DFT results

| formula | system | theory | remark | result |
|---|---|---|---|---|
| oxygen vacancy in amorphous In–Ga–O (In:Ga = 1:5) | 180-atom cell, configuration 7 | r2SCAN + transition-state theory | a learned potential made the glass; not checked against measurements | log10 of the defect's diffusivity in cm²/s (charge +2, at 100 °C) -21.1; log10 of the defect's diffusivity in cm²/s (charge +2, at 200 °C) -17.2; log10 of the defect's diffusivity in cm²/s (charge +2, at 300 °C) -14.7; log10 of the defect's diffusivity in cm²/s (charge +2, at 400 °C) -12.9 |
| hydrogen interstitial in low-density a-InGaZnO$_4$ with a density of 5.53 g cm⁻³ | mean value over samples | r2SCAN + transition-state theory | a learned potential made the glass; the activation energy is too high, to judge by measurements | log10 of the defect's diffusivity in cm²/s (charge +1, at 100 °C) -18.8; log10 of the defect's diffusivity in cm²/s (charge +1, at 200 °C) -15.2; log10 of the defect's diffusivity in cm²/s (charge +1, at 300 °C) -12.9; log10 of the defect's diffusivity in cm²/s (charge +1, at 400 °C) -11.2 |